Calculated properties

[PBEsol] LaScGe (I4/mmm, tetragonal), in the unit cell of LaScSb (remark: doubtful: the average over energy may be far from the value at the Fermi level itself, and can even change the other way): density of states within about 0.2 eV of the Fermi level = 1.416 states/eV per atom
[PBEsol] GeSi5N8 (I-4, tetragonal), at 4 GPa: change in volume = -1.544 %
[PET-OMat-S+D3(BJ) (machine-learned potential)] CuAsCl4 (C2/m, monoclinic) (remark: without LO-TO splitting): top optical phonon = 277 cm-1
[PBEsol] Al5AsSb4 (R3m, rhombohedral): energy of formation = -0.15 eV/atom
[r2SCAN] GeCTe4 (C2): calculated band gap = 0.46 eV
[PBEsol] WMo2VSe8 (P-6m2, hexagonal): density of states within about 0.4 eV of the Fermi level = 0.188 states/eV per atom, spin polarisation near the Fermi level = -17.91 %, largest spin moment on one atom = 0.753 μB
[PBEsol] Na2SnCl6 (sodium hexachlorostannate(IV)) (Fm-3m, cubic): mean electron mass = 0.41 m_e
[PBEsol] InSb (indium(III) antimonide) (P4/mmm, tetragonal), at 1 GPa: density of states within about 0.2 eV of the Fermi level = 0.521 states/eV per atom, mean Fermi velocity = 11.02 10⁵ m/s